r²SCAN gives the (113) surface of OsGaAl in Fdd2 (remark: may be polar) a surface energy of 2.05 J m-2.

the bands' velocities (r2SCAN, with PBEsol's spin-orbit correction) predicts that tetragonal Hf1 N2 Sc1 in P4/mmm (spin-orbit: if heavy) has a plasma frequency ω$_p$ (r²SCAN, with any spin-orbit correction) of 6.83 eV.

HSE06 predicts that normal spinel MgGa$_2$O$_4$ (temperature: 300) has a lattice thermal conductivity along the most conductive direction at 300 K from the Boltzmann transport equation with HSE06 of 22.40 W/(m K), a κ$_L$,avg (300 K, isotopically pure, BTE, HSE06) of 22.66 W/(m K), a four-phonon scattering fraction for heat-carrying phonons at 300 K (BTE, HSE06) of 2.9 %, a HSE06 BTE mean free path Λ$_{50}$ at 50% thermal conductivity accumulation at 300 K of 151.4 nm, an aa component of the lattice thermal conductivity tensor at 300 K (phonon Boltzmann equation, DFT-HSE06) of 22.40 W/(m K) and a lattice thermal conductivity along the b axis at 300 K from the Boltzmann transport equation with HSE06 of 22.40 W/(m K). In experiments on it, the thermal conductivity is 16.26 W/(m K) (spinel, single crystal, 298 K).

r²SCAN predicts that the (001) scheelite-type YAsO$_4$ surface has an ionization potential of 7.68 eV.

HSE06 predicts that MgS in F-43m has a calculated minimum vertical gap between the valence and conduction bands of 4.53 eV, a D$_{calc}$ of 2.06 g/cc and an energy relative to competing phases of 22 meV/atom. As measured, MgS (cubic, Fm-3m) has a density of 2.68 g/cm³ (298 K).

PBE0 gives rhombohedral O6 Rb1 Sc2 Ta1 in R$\bar{3}$ (remark: without LO-TO splitting) a highest optical phonon frequency at Γ of 723 cm-1.

r2SCAN, of the electrons alone, at long wavelengths gives tetragonal Br3 O1 Ta1 in I4/mmm a birefringence magnitude of 0.039 and an index of refraction (n) of 1.811.

r²SCAN gives orthorhombic B5 Be1 Ge1 Mg1 in Cmce a D$_{calc}$ of 3.34 g/cc, an energy relative to competing phases of 87 meV/atom and a cohesive energy of 5.11 eV atom⁻¹.

r²SCAN predicts that the (10-17) surface of Mg3MoO6 in R3 has a surface energy of 1.12 J m-2.

r²SCAN gives monoclinic Cd3 In1 Ni2 O6 in C2/m an enthalpy of formation of -1.17 eV atom⁻¹.

PBEsol gives trigonal Ir1 Zn5 in P3m1 a bulk modulus B$_0$ of 124 GPa.

r²SCAN gives wurtzite CdS a shear modulus G of 17 GPa and a Young's modulus (Y) of 47 GPa. In experiments on it, the shear modulus is 15 GPa and the Young's modulus is 42 GPa.